DFT results

According to HSE06 on r²SCAN geometries, Se-doped β-Ga2O3 (C2/m, 5.56% of O sites substituted, 3.2×10²¹ cm⁻³) (periodic array of neutral dopants, site beside 3 Ga (1 of them tetrahedral), at the undoped r2SCAN lattice, no spin-orbit coupling) (remark: not checked against measurements) has an rms electron–impurity matrix element times supercell volume at momentum transfer 0.87 Å⁻¹, 1.74 eV from the band edge of 14 eV Å³.
According to HSE06 on r²SCAN geometries, F-doped MgZnO2 (Pmc2₁), 3.12% F_O, 1.3×10²¹ cm⁻³ (ordered alloy, periodic array of neutral dopants, site beside 2 Mg and 2 Zn, at the undoped r2SCAN lattice, site symmetry m, no spin-orbit coupling) (remark: not checked against measurements; another form is close in energy, and other methods may prefer it) has an rms electron–impurity matrix element times supercell volume at momentum transfer 0.74 Å⁻¹, 1.26 eV from the band edge of 46 eV Å³.
At the TASK on r²SCAN geometries level, InAlP2:C (P-4m2, [C] = 6.8×10²⁰ cm⁻³, 6.25% of Al sites) (ordered alloy, periodic array of neutral dopants, at the undoped r2SCAN lattice, site symmetry m, no spin-orbit coupling) (remark: not checked against measurements; another form is close in energy, and other methods may prefer it) shows an rms electron–impurity matrix element times supercell volume at momentum transfer 1.11 Å⁻¹, 0.14 eV from the band edge of 73 eV Å³.
At the LAK on r²SCAN geometries level, Ga-site-doped InGaZnO4 (R3m, Ge/(Ge + Ga) = 4 at.%, N_Ge = 4.9×10²⁰ cm⁻³) (crystal with Ga and Zn in separate layers, periodic array of neutral dopants, at the undoped r2SCAN lattice, no spin-orbit coupling) (remark: not checked against measurements) shows an rms electron–impurity matrix element times supercell volume at momentum transfer 0.50 Å⁻¹, 0.80 eV from the band edge of 99 eV Å³.
According to r²SCAN, InSb (F-43m) at a substitutional Te doping level of 9.0×10²⁰ cm⁻³ (Sb-site dopant fraction x = 6.25%) (periodic array of neutral dopants, at the undoped r2SCAN+rVV10 lattice, no spin-orbit coupling) (remark: not checked against measurements) has an rms electron–impurity matrix element times supercell volume at momentum transfer 0.96 Å⁻¹, 0.72 eV from the band edge of 39 eV Å³.
At the HSE06 on r²SCAN+rVV10 geometries level, 2H-MoTe2 (space group P63/mmc) with W replacing 4.17% of the Mo atoms (5.4×10²⁰ cm⁻³) (bulk layered crystal, periodic array of neutral dopants, at the undoped r2SCAN+rVV10 lattice, no spin-orbit coupling) (remark: not checked against measurements) shows an rms electron–impurity matrix element times supercell volume at momentum transfer 0.59 Å⁻¹, 0.02 eV from the band edge of 5 eV Å³.
At the HSE06 on r²SCAN geometries level, Zn2SnO4 (P4122) with Al at 1.5×10²¹ cm⁻³ on 6.25% of Zn sites (periodic array of neutral dopants, site beside 6 O, at the undoped r2SCAN lattice, site symmetry 2, no spin-orbit coupling) (remark: not checked against measurements) shows an rms electron–impurity matrix element times supercell volume at momentum transfer 0.81 Å⁻¹, 1.69 eV from the band edge of 12 eV Å³.
According to LAK on r²SCAN geometries, Al-doped cubic ZnS (F-43m) with 1.56% of the Zn sites substituted (4.0×10²⁰ cm⁻³) (periodic array of neutral dopants, at the undoped r2SCAN lattice, no spin-orbit coupling) (remark: not checked against measurements) has an rms electron–impurity matrix element times supercell volume at momentum transfer 0.51 Å⁻¹, 0.81 eV from the band edge of 84 eV Å³.
According to HSE06 on r²SCAN geometries, cubic SrTiO3 (Pm-3m) containing 2.1×10²¹ cm⁻³ substitutional Nb on Ti sites (12.5% site fraction) (periodic array of neutral dopants, at the undoped r2SCAN lattice, no spin-orbit coupling) (remark: not checked against measurements; forms that distort the whole host were lower) has an rms electron–impurity matrix element times supercell volume at momentum transfer 0.80 Å⁻¹, 0.09 eV from the band edge of 60 eV Å³.
At the LAK on r²SCAN geometries level, In2O3 (Ia-3) with Y on 1.56% of the In sites (4.8×10²⁰ cm⁻³) (periodic array of neutral dopants, site beside 6 O, at the undoped r2SCAN lattice, site symmetry 2, no spin-orbit coupling) (remark: not checked against measurements; another form is close in energy, and other methods may prefer it) shows an rms electron–impurity matrix element times supercell volume at momentum transfer 0.54 Å⁻¹, 0.99 eV from the band edge of 55 eV Å³.
According to HSE06 on r²SCAN geometries, ZnSe (F-43m) at a substitutional I doping level of 6.9×10²⁰ cm⁻³ (Se-site dopant fraction x = 3.12%) (periodic array of neutral dopants, at the undoped r2SCAN lattice, no spin-orbit coupling) (remark: not checked against measurements) has an rms electron–impurity matrix element times supercell volume at momentum transfer 0.55 Å⁻¹, 1.38 eV from the band edge of 8 eV Å³.
At the r²SCAN level, Ti-doped α-Ga2O3 (R-3c) with 6.25% of the Ga sites substituted (2.6×10²¹ cm⁻³) (periodic array of neutral dopants, at the undoped r2SCAN lattice, site symmetry 1, no spin-orbit coupling) (remark: not checked against measurements; another form is close in energy, and other methods may prefer it) shows an rms electron–impurity matrix element times supercell volume at momentum transfer 0.86 Å⁻¹, 1.91 eV from the band edge of 24 eV Å³.